Task: estimate the r2SCAN meta-GGA result for Al₃W₄Zr₂C₃ in C2/c.
Answer: second-order elastic constant C46 2.7 GPa

Task: estimate the r2SCAN meta-GGA result for Al₁₂Ni₇La₂ in P6̄.
Answer: second-order elastic constant C11 173 GPa, second-order elastic constant C12 99.9 GPa, second-order elastic constant C13 73.8 GPa, second-order elastic constant C33 232 GPa and second-order elastic constant C44 66.2 GPa